DFT results

crystal  space group  system  method  50% thermal conductivity accumulation frequency [cm⁻¹]  90% thermal conductivity accumulation frequency [cm⁻¹]
monoclinic GeSi$_2$S$_6$  #15  temp. 300 K  r2SCAN  41  134
Ba4TiP4  P-43n  at 300 K  r2SCAN+rVV10  27  44
epsilon1-tricopper germanide  #59  temp. 300 K  r2SCAN  69  166
zircon-type neodymium orthovanadate  -  temp. 600 K  r2SCAN  63  171
triclinic Nb$_4$MgO$_{10}$  #1  temp. 300 K  r2SCAN  67  178
tetragonal GaPt$_2$Ti$_2$Sb  #122  temp. 300 K  r2SCAN  48  104
rhombohedral beryllium telluride  #166  temp. 600 K  r2SCAN+rVV10  56  104
trirutile cobalt(II) tantalate  -  temp. 600 K  r2SCAN+U  73  290
monoclinic VSrO$_3$  #11  temp. 600 K  r2SCAN+U  63  428
BaPdPtO6  P312  at 600 K  r2SCAN  64  235
monoclinic Y$_3$NdS$_6$  #11  temp. 300 K  r2SCAN  49  123
LaZn2PN4  I-42m  at 300 K  r2SCAN  66  181
monoclinic indium(II) selenide  #12  temp. 600 K  r2SCAN+rVV10  32  81
hexagonal LaHBr$_2$  #194  temp. 600 K  r2SCAN+rVV10  45  106
rhombohedral TaIr$_3$Ba$_4$O$_{12}$  #166  temp. 300 K  r2SCAN  60  229
SrGa2S4  Cccm  at 600 K  r2SCAN  51  158
scheelite-type sodium metaperiodate  #88  temp. 300 K  r2SCAN  53  246
YScS3  Pnma  at 300 K  r2SCAN  58  229
rhombohedral IrRuF$_6$  #148  temp. 300 K  r2SCAN  67  138
monoclinic lithium gadolinium tetraphosphate  #15  temp. 600 K  r2SCAN  56  523
monoclinic Zr$_2$FeS$_4$  #8  temp. 300 K  r2SCAN  54  102
kesterite SnBeCu$_2$Se$_4$  -  temp. 600 K  r2SCAN  34  60
monoclinic ordered FeSe$_{1.5}$S$_{0.5}$  #6  temp. 300 K  r2SCAN  108  201
orthorhombic CuYBaSe$_3$  #63  temp. 600 K  r2SCAN+rVV10  44  128
Sc2VTe4  Cm  at 600 K  r2SCAN+rVV10  44  82
monoclinic BiAsO$_3$  #14  temp. 300 K  r2SCAN+rVV10  42  178
monoclinic In$_2$ZnCu$_2$S$_5$  #8  temp. 300 K  r2SCAN  35  67
monoclinic lanthanum diselenide  #14  temp. 300 K  r2SCAN+rVV10  49  123
GeTeSe  C2/m  at 300 K  r2SCAN+rVV10  59  103
scheelite-type yttrium vanadate  -  temp. 600 K  r2SCAN  93  293
orthorhombic CdSiAsP  #24  temp. 300 K  r2SCAN  31  77
monoclinic Co$_2$TeO$_3$  #15  temp. 300 K  r2SCAN+U  42  131